Task: estimate the vdW-DF-C09 result for Y₂Al₅BN₈ [P3m1, trigonal].
Answer: average electron effective mass 0.34 mₑ